ScAuSb2 (P-3m1) was studied in r2SCAN+rVV10, where its net magnetization equals 0.00 μB per atom.
Within r2SCAN+rVV10, NbCuO2 (P-6m2) is found to have a density of 6.77 g/cm3, an E_compound − E_competing phases of 202 meV/atom and an E_coh of 6.08 eV/atom.